First-principles data

At the r2SCAN level, Bi6IrO12 (R-3) shows a maximum local magnetic moment of 1.01 Bohr magnetons, a saturation magnetization of 0.00 T and an energy by which FM order is favored over the best competing order of -83 meV per magnetic atom. According to PBEsol, Sc2NiGe (P21/m) has a ρ_calc of 5.29 g/cm3, an E_hull (compound itself excluded from the hull) of 42 meV/atom and a DOS(EF) of 0.27 per eV per atom. At the Boltzmann equation in PBEsol level, Zn3Te2Se (Cc) (temperature: 300) shows an average phonon thermal conductivity at room temperature from Boltzmann transport with the PBEsol functional of 9.87 W/mK, a smallest principal value of the PBEsol BTE lattice thermal conductivity tensor at room temperature of 9.22 W/mK, a lattice thermal conductivity anisotropy κ_max/κ_min at room temperature (PBEsol, BTE) of 1.11, a PBEsol-BTE average phonon linewidth normalized by frequency at room temperature of 1.03 % and a κC/(κP + κC) at room temperature (PBEsol phonon BTE) of 1.73 %. At the Boltzmann equation in r²SCAN, with Mg's mass set to 65.4 level, ordered Mg0.5Zn0.5O (Pna21) (temperature: 300, mass of: Mg, mass: 65.4) shows a coherence fraction κC/(κP + κC) at room temperature from r2SCAN BTE calculations with one element's mass modified of 0.92 %, a relative weight of four-phonon processes in the scattering of heat-conducting phonons at room temperature after changing the mass of one atomic species (r2SCAN Boltzmann transport) of 8.2 %, a mean free path above which phonons carry half of the heat at room temperature (Boltzmann transport equation, r²SCAN, altered mass for one element) of 125.0 nm, a lattice thermal conductivity along the a axis at room temperature from the Boltzmann transport equation in r2SCAN with the atomic mass of one element changed of 41.14 W/mK, a b-axis lattice thermal conductivity at room temperature (BTE, r2SCAN) with the atomic mass of one element changed of 40.03 W/mK and a phonon thermal conductivity in the c direction at room temperature from the BTE with r2SCAN force constants and one element assigned a different mass of 44.88 W/mK. At the r²SCAN+rVV10 level, SnGe2As3 (C2/m) shows an E_form of -0.04 eV per atom. At the r²SCAN+rVV10 level, aphthitalite (K3Na(SO4)2) shows a ρ_calc of 2.80 g/cm3, an E_hull (compound itself excluded from the hull) of -6 meV/atom and an energy of cohesion of 4.43 eV per atom. As measured, K3Na(SO4)2 (P-3m1) has a density of 2.7 g/cm³ (glaserite (aphthitalite)). At the HSE06 level, MgPt3O6 (Cmmm) shows a static dielectric constant κ of 11.6. At the r2SCAN level, Nb4Ni5Sn5 (I-4) shows an E_form of -0.30 eV per atom. According to r²SCAN+rVV10, ordered Mg0.75Zn0.25Te (I-42m) has a net magnetic moment μ of 0.00 Bohr magnetons per atom. At the AMSET without the carriers' screening of phonons (r²SCAN's bands fitted to HSE06's, with spin-orbit coupling) level, ZrSiO3 (R-3) shows an AMSET-calculated hole mobility μh at 600 K of 11 cm2/V·s, a p-type PF_max (AMSET, 600 K) of 3.4 μW/(cm K²), a Seebeck coefficient calculated with AMSET at 600 K and a hole concentration of 10¹⁹ cm⁻³ of 342 μV K⁻¹, a dimensionless figure of merit at 600 K, optimized over hole concentration, for an assumed phonon thermal conductivity of 0.17, a hole mobility μh at 600 K along the second-highest-mobility axis (AMSET) of 5 cm2/V·s and a Fröhlich scattering rate for holes in the pristine material at 600 K of 178.8 per ps. According to PBEsol, Nb2VB6 (P6/mmm) has a phonon contribution to the resistivity at room temperature along the best-conducting axis of 9.44 uOhm cm, an electrical resistivity anisotropy ratio (max/min) of 1.35, a resistivity due to phonon scattering at 77 K, calculated with Ziman's formula of 0.68 uOhm cm, a temperature coefficient of resistivity (TCR) due to electron-phonon scattering at room temperature of 0.462 % per K, a Drude transport lifetime τtr at room temperature of 10.9 fs and a ħω_p (PBEsol) of 6.60 eV. According to r²SCAN+rVV10, the (100) surface of SrIn2O4 (Pnma) has a surface energy of 1.43 J/m2. According to TASK, 2H delafossite CuAlO2 has a computed energy difference ΔEg between the smallest direct and fundamental band gaps in TASK of 0.57 eV. According to r2SCAN, LaHgSn2 (P4/mmm) has a computed bandgap of 0.00 eV. At the r2SCAN level, Ca2PdZn2 (Immm) shows a bulk modulus B0 of 53 GPa. According to r2SCAN, La2Rh (Pnma) has a ρ_calc of 7.41 g/cm3, an E_hull (compound itself excluded from the hull) of 4 meV/atom, an energy of cohesion of 5.04 eV per atom and a DOS(EF) of 0.80 per eV per atom.